compound; symmetry; system; method; remark; result; expt.
Al2As4Ba2Ca; C2/m, No. 12; -; PET-OMAD-S (machine-learned potential); -; volume 26.2 Å³ per atom; -
La2LuNSn; P4/mmm, No. 123; -; AM05; -; volume 24.0 Å³ per atom; -
GeMn2Pt; P4/mmm, No. 123; -3.6% strain along the [100] axis, no transverse cell relaxation; HSE; -; "density of states within about 0.2 eV of the Fermi energy 0.322 states/eV per atom; spin polarization around the Fermi energy -9.38 %; maximum local spin moment 4.303 μB; energy difference ΔE with respect to the unstrained lattice 11.48 meV per atom; uniaxial stress (tension positive) -6.490 GPa"; -
LiPSr; P-6m2, No. 187; -; LDA+SOC; -; calculated smallest direct gap 0.969 eV; -
O2Si; Ibam, No. 72; -; HSE; -; calculated VBM–CBM gap 7.62 eV; O2Si (amorphous, fused silica): band gap 9.0 eV (298 K)
Cu3Mg3S4Te2; P3m1, No. 156; pressurized to 4 GPa; r²SCAN; without LO-TO splitting; highest Γ-point phonon frequency 434 cm-1; -
BrCl5Cs2Po; I4mm, No. 107; +2% biaxial strain parallel to (100); r²SCAN; without LO-TO splitting; highest Γ-point phonon frequency 274 cm-1; -
Ga2AlPAs2; I-4m2; at 0.5 GPa; r²SCAN; without LO-TO splitting; highest Γ-point phonon frequency 399 cm-1; -
BeSe3TeZn3; P3m1, No. 156; -; LDA; doubtful: it includes the strain energy of another functional's geometry; E_form -0.54 eV/atom; -
Pb2Se2SnTe; P3m1, No. 156; -; LDA; -; calculated VBM–CBM gap 0.15 eV; -
As4CdSn2Zn; I-4, No. 82; -; WC; -; E_form -0.12 eV/atom; -
HfN4Sc3; Cmmm, No. 65; -; WC; -; density of states within about 0.2 eV of the Fermi energy 0.145 states/eV per atom; -